Computed values

bare Pt(111), surface Pt atom (bonded to H and 9 Pt, and to Si of the adsorbate; 0.2 Å above the adsorbate-free surface's top heavy atom) beside reacted SiH(NMe2)3 (split into C6H18N3Si (on Pt) and H (on Pt)), coverage 0.94 per nm² / PBEsol ΔSCF on r2SCAN+rVV10 geometries (remark: its lab check passed, but had no case like this; other products may be lower) / core-level Pt 4f7/2 binding energy (from the Fermi level, calibrated to one measured line): 71.64 eV / core-level Pt 4f7/2 binding-energy shift (relative to the substrate's own line): 0.58 eV